Computed values

a collision-limit estimate on PBE0-D3(BJ) gives the gas-phase reaction Ti(SiMe3)(OMe)3 → Ti(OMe)3 + SiMe3 (remark: not checked against measurements) an upper-bound log10 k(p→∞) at 200 °C, with k in s⁻¹ of 0.0, an upper-bound log10 k(p→∞) at 300 °C, with k in s⁻¹ of 3.7 and an upper-bound log10 k(p→∞) at 400 °C, with k in s⁻¹ of 6.3.

a collision-limit estimate on r²SCAN-D4//PBE0-D3(BJ) gives the gas-phase reaction HfF2(OH)2 → HfF(OH)2 + F (remark: not checked against measurements) an upper-bound log10 k(p→∞) at 200 °C, with k in s⁻¹ of -56.0, an upper-bound log10 k(p→∞) at 300 °C, with k in s⁻¹ of -43.4 and an upper-bound log10 k(p→∞) at 400 °C, with k in s⁻¹ of -34.5.

a collision-limit estimate on CCSD(T)//PBE0-D3(BJ) gives the gas-phase reaction Hf(NMe2)3(NEt2) → Hf(NMe2)3 + NEt2 (remark: not checked against measurements) an upper-bound log10 k(p→∞) at 200 °C, with k in s⁻¹ of -24.0, an upper-bound log10 k(p→∞) at 300 °C, with k in s⁻¹ of -16.3 and an upper-bound log10 k(p→∞) at 400 °C, with k in s⁻¹ of -10.9.

a collision-limit estimate on PBE0-D3(BJ) predicts that the gas-phase reaction AlH2Me → AlHMe + H (remark: not checked against measurements) has an upper-bound log10 k(p→∞) at 200 °C, with k in s⁻¹ of -19.8, an upper-bound log10 k(p→∞) at 300 °C, with k in s⁻¹ of -13.3 and an upper-bound log10 k(p→∞) at 400 °C, with k in s⁻¹ of -8.8.